RuCu₄ (space group R3̄m, no. 166) | r²SCAN+rVV10 | atomic volume: 11.9 Å³ per atom
PdInO₂ (space group R3̄m, no. 166) | DFT-HSE06 | atomic volume: 13.9 Å³ per atom
RaGa₂H₆ (space group R3m, no. 160) | DFT-r2SCAN | lowest ω_opt(Γ) (< 0 if imaginary): -273.2 cm^-1 | average high-frequency dielectric constant: 3.416 | n_avg (long-wavelength limit, mean over directions): 1.848 | birefringence (n_e − n_o): -0.060
LaCu4In (space group F-43m) | DFT-PBEsol | lowest ω_opt(Γ) (< 0 if imaginary): 104.2 cm^-1
MgCeSn (space group I4/mmm), +3% biaxial strain in the (100) plane | DFT-HSE06 | theoretical band gap: 0.00 eV
LaZrCo₂Pb₂ (space group P3̄m1, no. 164) | HSEsol | density of electronic states g(E) within roughly 0.2 eV on either side of the Fermi level: 0.504 states/eV per atom
Ag₂Al (space group Cmcm, no. 63) | DFT-r2SCAN | ρ_calc: 8.172 g/cm³ | nearest-neighbor distance averaged over all atoms: 2.781 Å | a-axis lattice constant: 8.704 Å | lattice parameter b: 4.925 Å | c lattice constant: 4.603 Å | ⟨d⟩ from the Al site to its 12 NNs: 2.845 Å [measured: Ag2Al (Mg type (hP2), P63/mmc): density 8.12 g/cm³]
AlAsSiS (space group P3m1, no. 156), using the AlPSiS cell parameters | HSE06+D3(BJ) | theoretical minimum direct energy gap: 2.587 eV
Ti₄Pt₄Si₃Ge (space group P4̄3m, no. 215) | DFT-PBEsol (remark: doubtful) | average high-frequency dielectric constant: 18.25 | n_avg (long-wavelength limit, mean over directions): 4.272
CdSnBiSb (space group Cm, no. 8) | DFT-PBEsol | atomic volume: 36.1 Å³ per atom
ZrGa₂Al (space group P4/mmm, no. 123) | DFT-PBEsol | atomic volume: 16.7 Å³ per atom
Na₂H₂ClF₃ (space group Pm, no. 6) | DFT-PBEsol | m_e*: 0.54 m₀
LaBiScAlO₆ (space group R3, no. 146) | DFT-PBEsol | incompressibility: 158 GPa
InAlPSb (space group Pm, no. 6) | DFT-PBEsol | transverse sound velocity v_t of the polycrystalline aggregate: 2.560 km/s | θ_D^el: 283.5 K
HgPb₂Sn₂Te₅ (space group Imm2, no. 44) | DFT-PBEsol | E_form: -0.26 eV atom⁻¹
Ti2NbC2Si (space group P-6m2) | r²SCAN+D3(BJ)-ATM | atomic volume: 12.2 Å³ per atom
ordered Si₀.₅Ge₀.₅ (space group P3̄m1, no. 164) | DFT-r2SCAN | theoretical band gap: 0.39 eV [measured: Si0.5Ge0.5 (alloy, amorphous): optical gap 1.45 eV (film, hydrogenated a-Si,Ge:H, about 50 at.% Ge, glow discharge, Tauc plot)]
IBrCl₂ (space group P1̄, no. 2), at a pressure of 8 GPa | r²SCAN+D4 | theoretical band gap: 1.22 eV
YBiO₂S (space group P3m1, no. 156) | DFT-PBEsol | static dielectric constant: 27.5
MnP-type WP (space group Pnma), -1% uniaxial strain along [100] | DFT-r2SCAN | d_max from P to its first coordination shell: 2.781 Å | average lateral strain: 0.278 %
B2 RbH | DFT-HSE06 (remark: without LO-TO splitting) | highest-frequency Γ mode without LO–TO splitting: 361 cm^-1
YScCu₂ (space group Fm3̄m, no. 225) | vdW-DF3-opt2 (remark: without LO-TO splitting) | highest-frequency Γ mode without LO–TO splitting: 200 cm^-1
PbZnSSe (space group P3m1, no. 156) | DFT-r2SCAN | atomic volume: 25.5 Å³ per atom
LiYCl₄ (space group C2/m, no. 12), -1% strain applied along the [010] axis | PET-OMat-S+D3(BJ) (machine-learned potential) (remark: without LO-TO splitting) | highest-frequency Γ mode without LO–TO splitting: 311 cm^-1
Mg₄Se₇O (space group R3, no. 146) | DFT-PBEsol (remark: doubtful) | average high-frequency dielectric constant: 8.602 | n_avg (long-wavelength limit, mean over directions): 2.933
ScZrRuCu (space group P4mm) | DFT-PBEsol (remark: doubtful) | avg. Fermi velocity v_F: 3.706 10⁵ m/s
NaCd₂AlSe₃S (space group Cm, no. 8) | r²SCAN+rVV10 | m_e*: 0.18 m₀
Rh₄AgLi (space group Pmmm, no. 47), shear strain of +1.2% between the [010] and [001] directions | MACE-MPA-0 (machine-learned potential) | total energy per atom referenced to zero strain: 0.466 meV atom⁻¹ | σ_shear: 0.865 GPa
KNO₂ (space group Imm2, no. 44) | DFT-PBEsol | lowest ω_opt(Γ) (< 0 if imaginary): 95.96 cm^-1
B₄PAsSb₂ (space group Pmm2, no. 25) | DFT (LDA) (remark: without LO-TO splitting) | highest-frequency Γ mode without LO–TO splitting: 713 cm^-1
MgZnGe₂As₄ (space group Pc, no. 7) | DFT-r2SCAN | hole effective mass (harmonic mean over directions): 0.176 m₀ | Γ-point frequency of the computational cell's topmost phonon branch: 307.2 cm^-1 | energy relative to the composition-weighted average of ZnGeAs₂ and MgGeAs₂ in their Pna21 forms: 8.106 meV atom⁻¹
Pt₃Au₂ (space group P3̄m1, no. 164) | r²SCAN+rVV10 | theoretical band gap: 0.00 eV